{"compound": "ZnTa2O6", "space_group": "C2/m", "method": "LDA", "remark": "doubtful", "harmonic mean of the directional hole effective masses [m_0]": 1.881}